DFT results

BN (F-43m), Si on B's site next to a vacancy of N, charge 0, spin 1, about C3v symmetry, nucleus: B with 4 N at 1.56 to 1.58 Å, 4.66 Å from the atom with the most spin, mean of 3 alike
functional: HSE06
quadrupole coupling eQVzz/h of ¹¹B: 0.14 MHz
net spin on the atom (in its Voronoi cell): 0.005 electrons
net s spin on the atom (in its PAW sphere): 0.001 electrons
net p spin on the atom (in its PAW sphere): 0.004 electrons